First-principles data

DFT-PBEsol run on MnPd4 (I4/m) (remark: not the ground state) finished: mean density of states in a window of roughly ±0.2 eV centred on EF = 1.136 states/eV per atom, spin polarization near EF = 18.43 %, G_Hill = 58.41 GPa, isotropic Young's modulus in the Voigt–Reuss–Hill (VRH) scheme = 158.2 GPa, C11 = 247.8 GPa, C12 = 137.5 GPa
DFT (LDA) run on ordered Hf₀.₅Ti₀.₅Ni(010) (P2₁/m, #11), t_film = 9.9 Å finished: mean density of states in a window of roughly ±0.2 eV centred on EF = 0.932 states/eV per atom
DFT (r2SCAN) run on InPt₂Ba (P6₃/mmc, #194) (remark: doubtful) finished: mean density of states in a window of roughly ±0.2 eV centred on EF = 0.373 states/eV per atom
optPBE-vdW run on CoZrGe(010) (Pnma, #62), t_film = 9.7 Å finished: mean density of states in a window of roughly ±0.2 eV centred on EF = 0.869 states/eV per atom
hybrid DFT (HSE06) run on Au5CuBi4 (I4), (110) surface, 18.2 Å film finished: mean density of states in a window of roughly ±0.2 eV centred on EF = 0.388 states/eV per atom
vdW-DF2 run on Al₃NiSc₃Si₂(101̄0) (P6̄2m, #189), t_film = 22.7 Å finished: mean density of states in a window of roughly ±0.2 eV centred on EF = 0.453 states/eV per atom
DFT-PBEsol run on ordered In₀.₆Ga₀.₄Te(110) (I4/mmm, #139), t_film = 12.1 Å (remark: doubtful: the k-mesh, or the interpolation on it, may be too coarse) finished: mean density of states in a window of roughly ±0.2 eV centred on EF = 0.400 states/eV per atom
DFT (r2SCAN) run on AlAg₃Au₄(110) (P4/mmm, #123), t_film = 8.4 Å finished: mean density of states in a window of roughly ±0.2 eV centred on EF = 0.266 states/eV per atom
SCAN+rVV10 run on AgZn4 (I4/m), (110) surface, 4.3 Å film (remark: doubtful) finished: mean density of states in a window of roughly ±0.2 eV centred on EF = 0.380 states/eV per atom
hybrid DFT (HSE06) run on Mg2Si (P-62m) finished: mean density of states in a window of roughly ±0.2 eV centred on EF = 0.160 states/eV per atom
rVV10 run on ordered Hf₀.₇₅Zr₀.₂₅Se₁.₅Te₀.₅ (Cm, #8), 2D slab, 2 monolayers finished: mean density of states in a window of roughly ±0.2 eV centred on EF = 0.128 states/eV per atom
DFT-PBEsol run on Y2Sb (P4/nmm), (100) surface, 8.8 Å film finished: mean density of states in a window of roughly ±0.2 eV centred on EF = 1.172 states/eV per atom
HISS run on NiFe₂Mn(100) (I4/mmm, #139), t_film = 6.9 Å finished: mean density of states in a window of roughly ±0.2 eV centred on EF = 0.185 states/eV per atom, spin polarization near EF = 41.33 %, maximum atom-resolved spin moment = 4.220 μB
HISS run on Nb₃ZrC₃ (R3m, #160) finished: mean density of states in a window of roughly ±0.2 eV centred on EF = 0.589 states/eV per atom
optB88-vdW run on Zn₆NiIrBa₂ (R3̄m, #166) finished: mean density of states in a window of roughly ±0.2 eV centred on EF = 0.359 states/eV per atom
BEEF-vdW run on Al₂CuIrRu₂(101) (P4/mmm, #123), t_film = 8.4 Å finished: mean density of states in a window of roughly ±0.2 eV centred on EF = 1.101 states/eV per atom
hybrid DFT (HSE06) run on GaMn₄Hf₅ (P4/mmm, #123) finished: mean density of states in a window of roughly ±0.2 eV centred on EF = 0.424 states/eV per atom, spin polarization near EF = -27.74 %, maximum atom-resolved spin moment = 4.091 μB
hybrid DFT (HSE06) run on GaNi₅Ir₂(110) (Fmmm, #69), t_film = 4.2 Å finished: mean density of states in a window of roughly ±0.2 eV centred on EF = 0.348 states/eV per atom, spin polarization near EF = -19.80 %, maximum atom-resolved spin moment = 1.074 μB
BEEF-vdW run on InRh₃Mg₂ (Cmmm, #65) finished: mean density of states in a window of roughly ±0.2 eV centred on EF = 0.406 states/eV per atom
r²SCAN+SOC run on Sn₂InPd₂Au(112̄0) (P3̄m1, #164), t_film = 9.1 Å finished: mean density of states in a window of roughly ±0.2 eV centred on EF = 0.407 states/eV per atom
r²SCAN+SOC run on AuLa₂(001) (Pnma, #62), t_film = 9.4 Å finished: mean density of states in a window of roughly ±0.2 eV centred on EF = 1.180 states/eV per atom
optB88-vdW run on Ga₂CuAuLa(110) (P4/nmm, #129), t_film = 4.3 Å finished: mean density of states in a window of roughly ±0.2 eV centred on EF = 0.778 states/eV per atom
DFT (LDA) run on NiMo₂(101) (I4/mcm, #140), t_film = 9.2 Å finished: mean density of states in a window of roughly ±0.2 eV centred on EF = 1.238 states/eV per atom
DFT (LDA) run on AlCu₂Ta (P4/mmm, #123) finished: mean density of states in a window of roughly ±0.2 eV centred on EF = 0.497 states/eV per atom, mean Fermi speed = 5.798 10⁵ m/s
DFT (LDA) run on Cu₂YbSi₂(100) (I4/mmm, #139), t_film = 5.9 Å finished: mean density of states in a window of roughly ±0.2 eV centred on EF = 0.437 states/eV per atom
DFT (r2SCAN) run on Cu₇Ag(110) (P4/mmm, #123), t_film = 5.5 Å (remark: doubtful) finished: mean density of states in a window of roughly ±0.2 eV centred on EF = 0.302 states/eV per atom
hybrid DFT (HSE06) run on CuPt₄(100) (I4/m, #87), t_film = 9.1 Å finished: mean density of states in a window of roughly ±0.2 eV centred on EF = 0.850 states/eV per atom
DFT-PBEsol run on GaAuCa(100) (Imm2, #44), t_film = 9.0 Å finished: mean density of states in a window of roughly ±0.2 eV centred on EF = 0.535 states/eV per atom
hybrid DFT (HSE06) run on SnInCu(101) (P4₂/mmc, #131), t_film = 10.9 Å finished: mean density of states in a window of roughly ±0.2 eV centred on EF = 0.318 states/eV per atom
DFT (LDA) run on U₂SbN₂ (I4/mmm, #139) finished: mean density of states in a window of roughly ±0.2 eV centred on EF = 1.738 states/eV per atom, spin polarization near EF = 93.77 %, maximum atom-resolved spin moment = 1.137 μB
HSE12s run on Cu₂NbZr₃(101) (P4/mmm, #123), t_film = 9.3 Å finished: mean density of states in a window of roughly ±0.2 eV centred on EF = 0.820 states/eV per atom
hybrid DFT (HSE06) run on Sr3Al2Sn2 (Immm), (100) surface, 11.1 Å film finished: mean density of states in a window of roughly ±0.2 eV centred on EF = 0.577 states/eV per atom